compound, case, functional, remark, excess energy over bulk rutile (space group P42/mnm) and isolated HF at 0 K [meV per cation], energy of the bulk counterpart above bulk rutile (P42/mnm) [meV per cation]
a free-standing (001) film of 6 cation layers cut from brookite (Pbca) TiO2, "indexed on a 9.2 × 5.4 × 5.1 Å cell, with 5 HF taken up on each face per 50 Å² cell", r²SCAN+rVV10, not checked against measurements; these methods wrongly put other TiO2 phases below rutile, -301.9, -15.8